Simulation summary

tetragonal ordered Zr0.5Ti0.5WN2 (I-4m2), in the unit cell of ZrTiNb2N4 / r²SCAN / electronic density of states near the Fermi level (within about 0.2 eV) 0.550 states/eV per atom